crystal, case, method, remark, "core-level Mo 3d5/2 binding energy (from the Fermi level, calibrated to one measured line) [eV]", core-level Mo 3d5/2 binding-energy shift (relative to the substrate's own line) [eV]
Mo(110)-(2×1) with 0.5 ML of O in threefold hollow sites, "surface Mo atom (bonded to O and 10 Mo, and to Cl of the adsorbate; 1.0 Å below the adsorbate-free surface's top heavy atom; one of 2 alike) beside intact adsorbed HfCp2Cl2, θ = 0.89 nm⁻²", PBEsol ΔSCF on r²SCAN+rVV10 geometries, "its lab check passed, but had no case like this", 228.05, 0.16